First-principles data

## rutile germanium dioxide(101) surface, slab thickness = 9.7 Å
DFT-PBEsol results
electron affinity χ: 5.6 eV

## SnSiO4(100) surface (Pmn2_1, #31), slab thickness = 6.0 Å
DFT-PBE results
average nearest-neighbour interatomic distance: 1.779 Å
vertical distance between the film's topmost and bottommost nuclei: 6.100 Å
minimum distance between any two atoms: 1.646 Å

## MnFeNi2 (I-4m2), (100) surface, 7.0 Å film
DFT-PBEsol results
remark: not the ground state; doubtful
near-Fermi-level density of states (DOS, window half-width ≈ 0.2 eV): 1.037 states/eV per atom

## Al2InGa3P6 (Cm, #8)
DFT (r2SCAN) results
E_form: -0.4 eV/atom